Computed values

[transition-state theory on RPBE//r²SCAN+rVV10] a-SiO2, surface OH number density = 4.1 per nm², etch step (*O)Si(OH)3 + H2O(g) → *OH + Si(OH)4(g) (H2O breaking the last Si-O back bond, with a neighbouring group of the surface as the proton's relay; once the site has reacted with 1 H2O), site with one Si atom initially bonded to four O atoms (1.61, 1.62, 1.63, 1.64 Å), 1.45 nm² surface cell (remark: r2SCAN+rVV10 missed its lab check on barriers; a higher saddle may lie on the way; one patch of a glass that a learned potential made; one site of one small amorphous model; the surface is metastable, as it has a lower form): common logarithm of the elementary-step rate constant in s⁻¹ at 25 °C, referenced to the adsorbed state = -10.2, common logarithm of the elementary-step rate constant in s⁻¹ at 250 °C, referenced to the adsorbed state = -0.7, common logarithm of the elementary-step rate constant in s⁻¹ at 600 °C, referenced to the adsorbed state = 4.2